crystal & symmetry & system & functional & remark & result \\
\hline
AlB$_{2}$N$_{3}$ & Amm2 & at p = 2 GPa & DFT (LDA) & - & cell volume per atom 9.2 Å^3/atom \\
barium titanium ruthenium oxide Ba$_{2}$TiRuO$_{6}$ & Fm$\bar{3}$m & - & DFT-PBEsol & without LO-TO splitting & highest Γ-point phonon frequency 710 cm-1 \\
Pt$_{2}$CuAl intermetallic & P4/mmm & - & MACE-MPA-0 (machine-learned potential) & without LO-TO splitting & highest Γ-point phonon frequency 249 cm-1 \\
WC-type tantalum arsenide & - & - & DFT-PBE & - & crystal density 12.05 g/cm3; average nearest-neighbor distance 2.633 angstrom; length of lattice vector a 3.417 angstrom; lattice constant c 3.487 angstrom; average nearest-neighbor distance at the 6-coordinate As site 2.633 angstrom \\